Calculated properties

DFT (PBEsol) predicts that the band of the rock of SiH2 bonded to C and Si (mixed with the motion of the slab's own bonds; one mode per cell) at the reacting site after the step SiH3CH3(g) → SiH2CH3* + H* (at the two atoms of one dimer (bare Si and bare Si)) on clean Si₀.₂₅Ge₀.₇₅(001)-(2×1) surface (supercell cross-section 2.5 nm²) (remark: not checked against measurements; the product may have lower forms) has an infrared intensity per cell for polarization perpendicular to the surface of 0.2 km/mol.
r²SCAN+rVV10 predicts that the etch step (*O)2SiF(OH) + HF(g) + NH3(g) → (*O)SiF2(OH) + *OH + NH3(g) (HF breaking the Si-O back bond, with NH3 as the proton's relay) on hydroxylated α-quartz SiO₂(0001) with 9.7 geminal silanols per nm² (1.44 nm^2 surface supercell) has a ΔE_ZPE for the barrier measured from the adsorbed state of -0.06 eV, a zero-point energy correction to the transition-state energy, relative to the separated reactants of 0.17 eV and a difference in zero-point vibrational energy between the separated products and the separated reactants of 0.09 eV.
RPBE//rev-vdW-DF2 gives the reaction Al(Me-amd)Cl2* → AlCl2* + Me-amd* on Al/Cu-terminated θ-CuAl2(101) (Me-amd: N,N'-dimethylacetamidinate) (remark: this method puts whole depositions too far uphill) a surface reaction energy ΔE, each adsorbate in its own cell of 0.29 eV.
LAK on r²SCAN geometries predicts that an O atom (bonded to 2 In and 1 Ga; 2.65 Å from the defect) at interstitial H (charge -1; as H on metal; nearest metals Ga at 1.5 Å, In at 2.5 Å, Ga at 2.6 Å, Ga at 3.1 Å and In at 3.4 Å) in a-In-Ga-O (cation ratio In:Ga = 2:1) (remark: such values missed their lab check; a learned potential made the glass; usually not the lowest form at this charge; includes a lasting rearrangement of the glass) has a ¹⁷O quadrupole coupling C_Q (eQV_zz/h) of 4.96 MHz.